Calculated properties

Formula; Space group; System; Method; Remark; Result
cubic AuAl2; Fm-3m; Si diffusion via vacancies, on Al's site, paired with a vacancy of Al, rich limits set by the pure elements or spontaneous vacancies, ignoring other compounds; DFT-r2SCAN; "this method missed its lab check; diffusion in real samples may be far faster"; "diffusion activation energy at the equilibrium vacancy concentration under Au-rich conditions 2.31 eV; diffusion activation energy at the equilibrium vacancy concentration under Al-rich conditions 3.04 eV"
trigonal Ni2Al3; P-3m1; Cr diffusion via vacancies, on Al's site, paired with a vacancy of Al, rich limits set by the pure elements or spontaneous vacancies, ignoring other compounds; PBEsol on r2SCAN geometries; "the same calculation in r2SCAN missed its lab check; an upper bound; diffusion in real samples may be far faster"; "diffusion activation energy at the equilibrium vacancy concentration under Ni-rich conditions 2.67 eV; diffusion activation energy at the equilibrium vacancy concentration under Al-rich conditions 3.71 eV"
orthorhombic MoN; Pnma; Ir diffusion via vacancies, on Mo's site, paired with a vacancy of Mo, axes b < c < a, rich limits set by the pure elements or spontaneous vacancies, ignoring other compounds; DFT-r2SCAN; "this method missed its lab check; the perfect host can distort, which makes this less sure; diffusion in real samples may be far faster"; "diffusion activation energy at the equilibrium vacancy concentration under Mo-rich conditions 3.16 eV; diffusion activation energy at the equilibrium vacancy concentration under N-rich conditions 2.13 eV"
cubic ZrC; Fm-3m; Ni diffusion via vacancies, on Zr's site, paired with a vacancy of Zr, rich limits set by the pure elements or spontaneous vacancies, ignoring other compounds; optB86b-vdW on r2SCAN geometries; "the same calculation in r2SCAN missed its lab check; a lower path may be missing; diffusion in real samples may be far faster"; "diffusion activation energy at the equilibrium vacancy concentration under Zr-rich conditions 9.52 eV; diffusion activation energy at the equilibrium vacancy concentration under C-rich conditions 8.34 eV"
Ru2Al3; I4/mmm; Rh migration by the vacancy mechanism, on Ru's site, paired with a vacancy of Ru, rich limits set by the pure elements or spontaneous vacancies, ignoring other compounds; PBEsol on r2SCAN geometries; "the same calculation in r2SCAN missed its lab check; an upper bound; diffusion in real samples may be far faster"; "diffusion activation energy at the equilibrium vacancy concentration under Ru-rich conditions 5.57 eV; diffusion activation energy at the equilibrium vacancy concentration under Al-rich conditions 3.89 eV"
hexagonal Ta2AlC; P6_3/mmc; Ca diffusion via vacancies, starting from Ca on Al's site and a vacancy of Al, whose lowest pair has Ca moved to Ta's site; optB86b-vdW on r2SCAN geometries; "the same calculation in r2SCAN missed its lab check; an upper bound; diffusion in real samples may be far faster"; diffusion activation energy at the equilibrium vacancy concentration, bulk Al reference 3.73 eV
W; Pm-3n; Sc migration by the vacancy mechanism, on W's site, paired with a vacancy of W; DFT-r2SCAN; this method missed its lab check on differences between solutes; "activation energy of diffusion with equilibrium vacancies 6.67 eV; Ea for diffusion at constant cv 2.91 eV"
MoC; P-6m2; Au migration by the vacancy mechanism, on Mo's site, paired with a vacancy of Mo, rich limits set by the pure elements or spontaneous vacancies, ignoring other compounds; RPBE on r2SCAN geometries; "the same calculation in r2SCAN missed its lab check; diffusion in real samples may be far faster"; "diffusion activation energy at the equilibrium vacancy concentration under Mo-rich conditions 8.06 eV; diffusion activation energy at the equilibrium vacancy concentration under C-rich conditions 7.69 eV"
hexagonal Ti2AlN; P6_3/mmc; Ir diffusion via vacancies, on Al's site, paired with a vacancy of Al; optB86b-vdW on r2SCAN geometries; "the same calculation in r2SCAN missed its lab check; diffusion in real samples may be far faster"; diffusion activation energy at the equilibrium vacancy concentration, bulk Al reference 3.94 eV
tetragonal IrO2; P4_2/mnm; Li diffusion via vacancies, on Ir's site, paired with a vacancy of Ir, rich limits set by the pure elements or spontaneous vacancies, ignoring other compounds; RPBE on r2SCAN geometries; "the same calculation in r2SCAN missed its lab check; a structure wasn't relaxed in its final electronic state; diffusion in real samples may be far faster"; "diffusion activation energy at the equilibrium vacancy concentration under Ir-rich conditions 5.94 eV; diffusion activation energy at the equilibrium vacancy concentration under O-rich conditions 4.11 eV"
hexagonal NbSi2; P6_222; Ga diffusion via vacancies, on Si's site, paired with a vacancy of Si, rich limits set by the pure elements or spontaneous vacancies, ignoring other compounds; PBEsol on r2SCAN geometries; "the same calculation in r2SCAN missed its lab check; diffusion in real samples may be far faster"; "diffusion activation energy at the equilibrium vacancy concentration under Nb-rich conditions 2.51 eV; diffusion activation energy at the equilibrium vacancy concentration under Si-rich conditions 3.49 eV"
hexagonal Ti5Si3; P6_3/mcm; Mg diffusion via vacancies, on Ti's site, paired with a vacancy of Ti, rich limits set by the pure elements or spontaneous vacancies, ignoring other compounds; RPBE on r2SCAN geometries; "the same calculation in r2SCAN missed its lab check; a structure wasn't relaxed in its final electronic state; diffusion in real samples may be far faster"; "diffusion activation energy at the equilibrium vacancy concentration under Ti-rich conditions 5.14 eV; diffusion activation energy at the equilibrium vacancy concentration under Si-rich conditions 3.94 eV"
tetragonal Nb4N3; I4/mmm; Ir diffusion via vacancies, on Nb's site, paired with a vacancy of Nb, rich limits set by the pure elements or spontaneous vacancies, ignoring other compounds; PBEsol on r2SCAN geometries; "the same calculation in r2SCAN missed its lab check; diffusion in real samples may be far faster"; "diffusion activation energy at the equilibrium vacancy concentration under Nb-rich conditions 5.27 eV; diffusion activation energy at the equilibrium vacancy concentration under N-rich conditions 3.24 eV"
Ti2N; P42/mnm; In migration by the vacancy mechanism, on Ti's site, paired with a vacancy of Ti, rich limits set by the pure elements or spontaneous vacancies, ignoring other compounds; optB86b-vdW on r2SCAN geometries; "the same calculation in r2SCAN missed its lab check; diffusion in real samples may be far faster"; "diffusion activation energy at the equilibrium vacancy concentration under Ti-rich conditions 5.10 eV; diffusion activation energy at the equilibrium vacancy concentration under N-rich conditions 2.93 eV"
cubic NiAl; Pm-3m; Re diffusion via vacancies, on Al's site, paired with a vacancy of Al, rich limits set by the pure elements or spontaneous vacancies, ignoring other compounds; RPBE on r2SCAN geometries; "the same calculation in r2SCAN missed its lab check; an upper bound; diffusion in real samples may be far faster"; "diffusion activation energy at the equilibrium vacancy concentration under Ni-rich conditions 2.42 eV; diffusion activation energy at the equilibrium vacancy concentration under Al-rich conditions 3.46 eV"
hexagonal Ti3SiC2; P6_3/mmc; Na diffusion via vacancies, on Si's site, paired with a vacancy of Si; DFT-r2SCAN; "this method missed its lab check; diffusion in real samples may be far faster"; diffusion activation energy at the equilibrium vacancy concentration, bulk Si reference 2.96 eV